At the GGA-PBE level, a thin (101̄0)-oriented layer of zinc telluride (ZnTe) (thickness t ≈ 7 Å) shows an EA of 3.2 eV.